| compound | space group | system | functional | remark | result |
|---|---|---|---|---|---|
| bare alpha-quartz SiO2(0001) capped by Si–O–Si bridges | - | one impact of a neutral 25 eV Kr atom, incident along the normal, aimed at a point 0.1 Å from the highest Si atom, on a line that passes 1.57 Å from O at the top and 1.51 Å from O 0.1 Å below the top, slab at 0 K, depths below the host's highest atom, negative above it | r2SCAN molecular dynamics | one trajectory, not a mean | nearest-neighbor distance of the projectile at t = 106.8 fs 2.81 Å; nearest-neighbor distance of the projectile at t = 147.7 fs 3.58 Å |
| niobium at the coincidence-lattice interface of ruthenium (0001) with the titanium-terminated (111) face of TiN | - | substituting at the most open Ru lattice site, areal density one solute per 1.01 nm², 16:13 cell matching, rotation angle 13.9°, TiN in-plane strains of 0.3% and 0.3% | r²SCAN | not checked against measurements; an idealized interface, with no sites tried inside the TiN | segregation energy relative to a substitutional site in bulk Ru (negative = favorable segregation) 0.29 eV |
| the gas-phase protolysis Rh(hfac)(CO)2 + CH3OH → Rh(CH3O)(CO)2 + Hhfac | - | Hhfac: hexafluoroacetylacetone (enol), hfac: hexafluoroacetylacetonate | ωB97X-D3(BJ) | - | new Rh–O bond length in the first product 1.88 Å; Rh-O Mayer BO (bond formed, product 1) 0.69; q_Hirshfeld(Rh) in product 1 0.31 e; H–O internuclear separation for the new bond in the second-listed product 0.99 Å; Mayer's bond order for the new hydrogen-oxygen bond in the second-listed product 0.88 |
| alpha-Al2O3 | R-3c, No. 167 | (F_O–V_O) defect complex, μ_tot(q = +1) = 0 μB, μ_tot(q = 0) = 1 μB, q = +1 in a metastable atomic configuration | r²SCAN | this method missed its lab check | (0/+) donor level above the valence band 5.85 eV; (0/+) donor level below the conduction band 1.30 eV |
| aqueous cleavage of the Si-O bond of Si(OSi(OH)3)F2-OSi(OH)3 (a cluster model of SiO2) by acid hydrolysis with H3O⁺ | - | associative pathway, 3 additional explicit waters, etchant concentration 1 mol/L | ωB97M-V/SMD//B3LYP-D4 | this method missed its lab check; probably too high, as the hydronium must stay beside the bond | ΔG‡ at 25 °C (maximum rise in G from the reactants or any prior minimum) 77.9 kJ mol⁻¹; base-10 logarithm of the per-bond Eyring rate in s⁻¹ at 25 °C and an etchant concentration of 1 mol L⁻¹ -0.9; common logarithm of the per-bond second-order rate constant k_2 in L mol⁻¹ s⁻¹ (Eyring theory, 25 °C, infinite dilution) -0.9 |
| Ti2AlN | P63/mmc | Hf migration by the vacancy mechanism, on Al's site, paired with a vacancy of Al | r²SCAN | - | Bader charge on Hf in the most stable configuration -0.08 e; μ(Hf) in the lowest-energy state 0.06 μ_B; ground-state relaxation volume 5.8 Å³; d_min(Hf-Ti) in the lowest-energy configuration 2.85 Å; d_min(Hf-Al) in the lowest-energy configuration 2.98 Å |
| CoAl | Pm-3m, No. 221 | randomly located carbon interstitial defects (C_i), defect-to-lattice-site ratio 11.8:100, initial spin moments aligned parallel, no thermal displacements, directional average | PBEsol + Kubo-Greenwood | not checked against measurements; a cell changed shape, which a film might not allow; not fully relaxed | spin-resolved residual resistivity for spin aligned with the starting magnetization 270 uOhm cm; single-spin-channel residual resistivity ρ_0 (spin antiparallel to the initial magnetisation) 440 uOhm cm |
| 3-layer stack of H-MoTe2 in AbA BcB CaC stacking | - | stacking sequence read from the bottom up, capital letters denote anions | rev-vdW-DF2 | not checked against measurements; sensitive to the choice of valence shells | interlayer binding energy per interface 22.73 meV/Å² |
| CCH(O)CH2CH2CCHCH2CH2 ring adsorbed on Ir(100) | - | - | rev-vdW-DF2 | some starts fell apart, so it may be short-lived | q_Bader(ads) -0.77 e; work function shift on adsorption at 1 adsorbate per 1.19 nm² -1.15 eV; top harmonic vibrational frequency of the adsorbed species 2987 cm^-1 |
| second transition state in the aqueous cleavage of the Si-O bond of Si(C6H5)(OH)2-OSiH3 (a cluster model of a low-k film or a silane's monolayer) by HF | - | 3 further explicit waters, etchant at 1 mol/L, associative path; at this point: H transfer | ωB97M-V/SMD//B3LYP-D4 | - | Si-O Wiberg bond order (bond to the leaving group) 0.41; IAO net charge q(Si) of the central atom 1.82 e; charge of the departing O atom in the intrinsic atomic orbital basis -0.91 e |
| sublimation 1/2 Ca2(iPr-guan)4(s) → CaC18H40N6(g) | - | molecular solid in P-1, primitive cell of 2 formula units, assumed to pack like the corresponding strontium compound | r2SCAN+rVV10//rev-vdW-DF2 | the same calculation in rev-vdW-DF2 missed its lab check on differences between like compounds | static sublimation energy without vibrational contributions 197.7 kJ mol⁻¹; heat of sublimation at 298 K (approximated as static energy − 2RT) 192.7 kJ mol⁻¹ |
| bilayer of GaSe-type Ga2SSe (Se-Ga-Ga-S from the bottom) on ZrS2 midway between AbC AbbA and AbC BccB stacking | - | registry given bottom first, anions in caps, strained to a shared lattice constant a | r2SCAN+rVV10 | not checked against measurements | energy relative to AbC AbbA stacking 18.48 meV per unit cell; perpendicular distance between facing atomic planes of neighbouring layers 3.268 Å; electrostatic potential of the top vacuum region relative to the bottom one -134.1 mV |
| solid Mg(thf)(C5H5)2 | - | molecular crystal, space group C2/c, Z = 2 in the primitive cell | r2SCAN+rVV10//rev-vdW-DF2 | the same calculation in rev-vdW-DF2 missed its lab check on differences between like compounds | static sublimation energy without vibrational contributions 141.7 kJ mol⁻¹; solid-to-gas enthalpy change at 298 K 134.7 kJ mol⁻¹ |
| β-Ga2O3 | C2/m | Re on Ga's site, charge +1, spin 3/2, on the Ga site with 6 O at a mean 2.00 Å, about Cs symmetry, nucleus: Ga with 4 O at 1.82 to 1.85 Å, 3.39 Å from the atom with the most spin, mean of 2 alike | HSE06 | - | e²qQ/h for ⁶⁹Ga -20.7 MHz; electric field gradient asymmetry parameter 0.75; Voronoi spin population of the atom 0.005 electrons; l = 0 projected spin population in the atom's PAW sphere 0.002 electrons; local p-channel spin population (PAW-sphere projection) 0.003 electrons; d-orbital spin population in the atom's PAW sphere 0.002 electrons |
| amorphous 2:1:2 indium-gallium-zinc oxide | - | O atom (bonded to 2 In and 1 Zn; to 2 In and 2 Zn without the defect; 3.80 Å from the defect) at interstitial H (charge +1; as a hydroxyl; nearest metals Zn at 2.5 Å, Zn at 2.6 Å, In at 2.8 Å, In at 2.8 Å and In at 3.2 Å) | LAK on r2SCAN geometries | such values missed their lab check; a learned potential made the glass; includes a lasting rearrangement of the glass; the sign means little, as η is near 1 | nuclear quadrupole coupling constant C_Q of ¹⁷O 3.08 MHz |
| five-coordinate site of α-AlF3(01-12) | - | ligand transfer F* + NbCl5 → Cl* + NbFCl4, which hands Cl to a top Al atom (originally bonded to 5 F), simulation cell with a 1.92 nm² cross-section parallel to the surface | r2SCAN+rVV10 | the ligand ends on another atom | reaction ZPE change, ΔZPE_rxn (separated products minus separated reactants) -0.01 eV |
| amorphous HfO2 film on amorphous Al2O3 | - | O atom (bonded to 2 Al at 1.78 to 1.79 Å and 1 Hf at 2.04 Å; 3.3 Å from the defect's centre; 1.0 Å into the amorphous Al2O3 from the interface) at interstitial H (charge +1; 0.6 Å into the amorphous HfO2 from the interface) in a stack | HSE06 | one small model of the interface; includes a wider rearrangement of the stack | IAO-derived net atomic charge q(O) in the ground state -0.83 e |
| Si0.5Ge0.5(100)-2×1 passivated with one chlorine atom per dimer atom | - | one impact of a neutral 25 eV Xe atom, normal incidence, impact parameter 0.53 Å to Cl (2.0 Å above the top) and 1.22 Å to Ge (at the top), slab at 0 K, depths below the host's highest atom, negative above it | r2SCAN molecular dynamics | one trajectory, not a mean | slab KE at t = 97.4 fs 11.56 eV; slab KE at t = 255.9 fs 6.60 eV; slab KE at t = 423.9 fs 7.70 eV; slab KE at t = 546.9 fs 5.39 eV; slab KE at t = 693.9 fs 4.92 eV |
| bilayer of ZrSSe (S-Zr-Se from the bottom) on ZrSSe (Se-Zr-S from the bottom) sliding from AcB CaB to AcB AbC stacking | - | stacking sequence read from the bottom up, capital letters denote anions | rev-vdW-DF2 | not checked against measurements; sensitive to the choice of valence shells | interlayer binding energy E_b 17.75 meV/Å²; sliding activation barrier E_a 11.95 meV per unit cell; activation energy per unit area for layer sliding 1.001 meV/Å²; peak interlayer shear stress τ_max 234 MPa |
| the reaction Ni(CH2CHCH2)Cp(g) + 3 SiH3N(CH3)2(g) → NiSi2(s) + CpH(g) + SiH3CH2CHCH2(g) + 3 HN(CH3)2(g) + H2(g) | - | - | optB88-vdW//rev-vdW-DF2 | this method missed its lab check, putting depositions too far uphill | reaction energy (electronic) -1.03 eV; Gibbs free energy change at 200 °C for gaseous reactants and products each at 1 bar -2.01 eV; Gibbs free energy change at 300 °C for gaseous reactants and products each at 1 bar -2.26 eV; Gibbs free energy change at 400 °C for gaseous reactants and products each at 1 bar -2.50 eV |
| isolated slab with 5 metal-atom layers built from bulk P42/nmc Hf0.5Zr0.5O2 in the (101) orientation | - | 4 HF adsorbed on each side of the slab per 45 Å² cell, Hf and Zr on alternating planes, indexed to a 3.6 × 3.6 × 5.2 Å bulk cell | PBEsol on r2SCAN+rVV10 geometries | not checked against measurements; it may have no barrier to the lower form; sensitive to the arrangement of H; only metastable | abs. face-to-face vacuum-level offset 0.21 eV |
| plasma-free ALD of W metal on W(110) by successive pulses of WOF4, CH3CH2I and H2 | - | doses: 10 Pa for 2 s then 100 Pa for 10 s then 100 Pa for 10 s, with 5 s purges | a mean-field microkinetic model on RPBE//rev-vdW-DF2 (worse than guessing on published processes) | this model missed its lab check; saturation is unsure, as dense layers rebuild the surface; no growth of W, with solid WC favoured; that may be false, as this functional puts deposition too far uphill | net GPC (W, 100 °C) 0.00 atoms/nm²; net GPC (W, 200 °C) 0.00 atoms/nm²; net GPC (W, 300 °C) 0.010 atoms/nm²; net GPC (W, 400 °C) 0.00 atoms/nm² |
| Mn_Co at the Si-terminated CoSi2(111)/N-terminated WC-type TaN(0001) coincidence interface | - | one impurity atom per 0.86 nm², near-coincidence match of 7:12 surface cells, in-plane rotation 10.9°, misfit accommodated by straining TaN -2.2% and -2.2% | PBEsol | the same calculation in r2SCAN missed its lab check; an idealized interface, with no sites tried inside the TaN; a lower structure may exist; the clean interface may be only metastable; the conductor would break within itself first; the fracture surfaces are metastable | ΔW_sep per solute atom (Rice-Wang), solute on the CoSi2 fracture surface, negative for embrittlement 1.35 eV |
| bare CoSi2(111), ending in a Si-Co-Si trilayer | - | ordered monolayer of the carboxylic acid C5H10O2 (R-COOH → RCOO* + ½ H2, R = butyl), molecules packed at 4.1 per nm², 2 to a cell | BEEF-vdW on rev-vdW-DF2 geometries | this kind of calculation missed its lab check; such changes were mostly too negative | ΔWF upon coating -2.53 eV |
| single Ag impurity atom in H-free SiOC glass with 9% C | - | charge state 0, averaged over cells | HSE06 on r2SCAN geometries | not checked against measurements; the glass is a bond-switching model; a lower path may be missing | energy barrier to migrate 10 Å from the most stable site 1.00 eV |
| V_O–F complex near the a-Al2O3/β-Ga2O3(-201) interface | - | 1.4 Å from interface 1 on the amorphous Al2O3 side | HISS | one site in one model; a lower structure may be missing; not checked against measurements | binding energy (positive if bound) relative to a free F atom (Fermi level at the VBM of β-Ga2O3) 2.76 eV; binding energy (positive if bound) relative to a free F atom (Fermi level at mid-gap of β-Ga2O3) 5.44 eV |
| aqueous [Hg(C2H4NO2)2(H2O)2] | - | distorted octahedral, singlet, ligand bound by 2 amine N and 2 carboxyl O; ligand, in any protonation state: glycinate | ωB97M-V/SMD//B3LYP-D4 with no outer waters | - | IAO-derived charge on the mercury atom 1.37 e; mean intrinsic atomic orbital charge per glycinate ligand -0.71 e; average H2O ligand charge (IAO) 0.02 e; IAO partial charge of the most positively charged hydrogen atom 0.418 e |
| Pd-doped Σ11 (113)[1-10] symmetric tilt grain boundary in fcc Rh | - | Γ = 1/0.84 atoms/nm² | PBEsol | the same calculation in r2SCAN missed its lab check | solute segregation energy to the lowest-energy site from a substitutional site in bulk Rh (negative if bound) -0.16 eV |
| second transition state in the aqueous cleavage of the Si-H bond of Si(OSiH3)3-H (a cluster model of silicon's native oxide) by water (helped by ethylenediamine) | - | 3 further explicit waters, etchant at 1 mol/L, associative path; at this point: Si-H breaks and 2 H transfers | ωB97M-V/SMD//B3LYP-D4 | - | charge of the departing H atom in the intrinsic atomic orbital basis -0.33 e |
| wurtzite AlN | P63mc, No. 186 | C_Al, M_tot = 1 μ_B at q = 0, M_tot = 0 μ_B at q = -1 | HSE06 | such energies were too low in their lab check | vertical photoionisation energy for electron release from charge state -1 3.25 eV; photon energy of vertical emission on hole capture at charge -1, if radiative 2.35 eV; Franck-Condon photoionization energy for hole release from charge 0 5.55 eV |
| HfO2 | Pca21 | C on O's site next to Ta on Hf's site, charge +3, at a 3-fold site of O, C1 symmetry | HSE06 at r2SCAN's lattice | - | interatomic distance d_C–O from the defect C, averaged over 2 adjacent O atoms 1.478 Å |
| bare Nb(110) surface | - | reaction ZnEt2 → ZnEt* + Et* (dissociative adsorption), cell cross-section 1.23 nm² parallel to the surface | RPBE//r2SCAN+rVV10 | r2SCAN+rVV10 missed its lab check on barriers | activation energy with respect to the adsorbed reactant 0.06 eV; E_TS relative to separated reactants -0.32 eV; E_a,rev 0.95 eV |